PET-OMat-S (machine-learned potential) run on 2H-TaSe2, Pt_Ta, 1 in every 8 substituted (remark: doubtful: it includes the strain energy of another functional's geometry) finished: substitutional energy = 1.92 eV
DFT-HSE06 run on ZrNi2Si2 (zirconium nickel silicide) (I4/mmm), As_Ni, 1 in every 10 substituted finished: substitutional energy = 2.56 eV
PET-OMAD-S (machine-learned potential) run on Zr4S5SeTe2 (Pm), Br substituting for S (site 5 of 5), 1 in 15 (remark: doubtful: it includes the strain energy of another functional's geometry) finished: substitutional energy = -0.18 eV
DFT-PBEsol run on palmierite-type Ba3Nb2O8 (R-3m), Zr substituting for Ba (4-fold site), 1 in 6 (remark: doubtful) finished: substitutional energy = 4.05 eV
DFT-PBEsol run on Cr-Cu-Al compound CrCuAl (P4/nmm), Zn_Al, 1 in every 8 substituted finished: substitutional energy = 0.65 eV
DFT-r2SCAN run on Fr2RbScF6 (Fm-3m), Ti substituting for Sc, 1 in 4 (remark: doubtful: the run may have ended in a false, metastable or unconverged electronic or spin state) finished: substitutional energy = 2.68 eV
PET-OMAD-S (machine-learned potential) run on hexagonal Cu3P, Si_P, 1 in every 6 substituted finished: substitutional energy = -0.18 eV
DFT-r2SCAN run on ZrTiPd2Cu2Al2 (P-4m2), Sc substituting for Ti, 1 in 4 finished: substitutional energy = -0.49 eV
PET-OMat-S (machine-learned potential) run on Zn3N2 (Ia-3), As substituting for N (site 2 of 2), 1 in 16 finished: substitutional energy = 0.80 eV
DFT-PBEsol run on Hf6NiTe2 (hafnium nickel telluride) (P31m), Br_Te, 1 in every 6 substituted finished: substitutional energy = 1.53 eV
DFT-PBEsol run on epsilon-Mn4N, In_Mn (12-fold site), 1 in every 32 substituted (remark: doubtful) finished: substitutional energy = -0.28 eV
DFT-PBEsol run on Pt-Au-Cu compound Pt2AuCu5 (I4/mmm), Pd_Cu (next to 8 Cu and 4 Pt), 1 in every 20 substituted finished: substitutional energy = -0.10 eV
BEEF-vdW run on tetragonal YC2 (I4/mmm), Nb_Y, 1 in every 8 substituted finished: substitutional energy = 2.62 eV
MACE-MPA-0 (machine-learned potential) run on ordered GaTe0.5S0.5, Sn_Ga (next to 1 Ga and 3 Te) in a sheet, 1 in every 18 substituted finished: substitutional energy = 0.59 eV
MACE-MPA-0 (machine-learned potential) run on Ag9Al2Sn (P4/mmm), Ga substituting for Al, 1 in 4 finished: substitutional energy = 0.14 eV
DFT (LDA) run on CdI2-type SiS2 (P-3m1), Ni substituting for Si, 1 in 9 (remark: doubtful: it includes the strain energy of another functional's geometry) finished: substitutional energy = 0.64 eV
PET-OMat-S (machine-learned potential) run on Ta2Nb4As3P3 (Cm), Mo substituting for Nb (site 1 of 4), 1 in 12 finished: substitutional energy = 0.89 eV
DFT-PBEsol run on Sn3GeS3Se5 (P3m1), Cr_Sn (site 2 of 3), 1 in every 12 substituted (remark: doubtful: it includes the strain energy of another functional's geometry) finished: substitutional energy = -0.21 eV
vdW-DF-C09 run on W3P (tungsten phosphide) (C2), Te_P, 1 in every 8 substituted (remark: doubtful: it includes the strain energy of another functional's geometry) finished: substitutional energy = 5.02 eV
DFT-PBEsol run on Hf3Zr3RhSb2 (hafnium zirconium rhodium antimonide) (P31m), Ta_Hf, 1 in every 9 substituted finished: substitutional energy = 0.69 eV
DFT-r2SCAN run on W-Pt-In compound WPt6In (P4/mmm), Cd_In, 1 in every 4 substituted finished: substitutional energy = 0.14 eV
DFT (LDA) run on BaSrBiSbO6 (R3), Rb substituting for Ba, 1 in 4 (remark: doubtful: it includes the strain energy of another functional's geometry) finished: substitutional energy = 3.64 eV
DFT-r2SCAN run on γ-MoC, N_C, 1 in every 18 substituted finished: substitutional energy = -1.33 eV
DFT-PBEsol run on L10 NiFe (P4/mmm), Pb_Fe, 1 in every 16 substituted finished: substitutional energy = 1.65 eV
DFT-HSE06 run on Rb4AuI2Cl (P2/m), S_Cl, 1 in every 4 substituted finished: substitutional energy = 3.21 eV
DFT-r2SCAN run on Pd-In compound PdIn (P6/mmm), Mg_In (site 2 of 2), 1 in every 18 substituted (remark: doubtful) finished: substitutional energy = -0.04 eV
DFT-r2SCAN run on cubic ScN, Nb_Sc, 1 in every 16 substituted finished: substitutional energy = 1.27 eV
DFT-r2SCAN run on Ta-Cu-Ga compound Ta4CuGa (P4/mcc), Ti_Ta, 1 in every 16 substituted finished: substitutional energy = -0.14 eV
r2SCAN+rVV10 run on Cu3Au-type Pd3Sn, Pb_Sn, 1 in every 8 substituted finished: substitutional energy = 0.79 eV
DFT-r2SCAN run on Sr2CaWO6 (P21/c), S substituting for O (site 1 of 3), 1 in 24 (remark: doubtful: the cell isn't fully relaxed) finished: substitutional energy = 3.65 eV
r2SCAN+rVV10 run on ZrTaS2Te2 (P3m1), Nb_Ta, 1 in every 4 substituted finished: substitutional energy = -0.28 eV
r2SCAN+D3(BJ) run on hexagonal Ga2S3, Cd_Ga (site 2 of 2), 1 in every 12 substituted finished: substitutional energy = 1.29 eV